First-principles data

Within r2SCAN+rVV10, KTeF5 (Pbcm) is found to have a calculated bandgap energy of 5.86 eV.
CaHf2TaO6 (Immm) was studied in r2SCANh, where its ΔEf equals -3.46 eV/atom.
BiSnF5 (P21) was studied in r2SCAN+rVV10, where its cell volume per atom equals 16.4 A^3/atom.
K2NiC25N(PF6)F4 (P1) was studied in r2SCAN+rVV10, where its ΔEf equals -0.92 eV/atom.
Within r2SCAN, the (110) face of Fe4Rh3Pd (P4/mmm) is found to have an E_surf of 1.88 J/m².
Within r2SCAN+rVV10, MgGeBi2 (P-3m1) is found to have a cell volume per atom of 28.8 A^3/atom.
Within r2SCAN, LuSc2Co4Pd2In3 (Immm) is found to have a ΔEf of -0.44 eV/atom.
Ca4Y2Mn3Al9 (C2/m) was studied in r2SCAN, where its K0 equals 63 GPa.
TiIrF5 (P4/mmm) was studied in r2SCAN+U, where its ΔEf equals -2.65 eV/atom.
Ca2MgS3 (C2/m) was studied in r2SCAN, where its calculated Eg (direct) equals 3.65 eV.
Li5GaS4 (P3121) was studied in r2SCANh, where its calculated bandgap energy equals 3.54 eV.
Within r2SCAN+rVV10, MgAu2S2 (I4/mmm) is found to have a ΔEf of -0.44 eV/atom.
CaCoCrWSe6 (P-31c) was studied in r2SCAN (remark: the magnetic order is undecided), where its largest local moment equals 2.74 μ_B, its magnetization equals 0.05 T, its abs(P(EF)) equals 100 % and its energy change from FM to the most stable non-FM ordering equals -18 meV per magnetic atom.
Re4OsC (P-6m2) was studied in the RPA on the volume (on r2SCAN's orbitals), where its volume in the random-phase approximation equals 12.92 A^3/atom.
Within r2SCAN, CaCo3Cu5 (P6/mmm) is found to have a density ρ of 7.09 g/cm³, an energy above the convex hull of competing phases of 187 meV per atom, a cohesion energy of 3.86 eV/atom and a total density of states (TDOS) at EF of 0.50 per eV per atom.
Within r2SCAN+rVV10, ArSe2 (P2) is found to have a ΔEf of -0.03 eV/atom.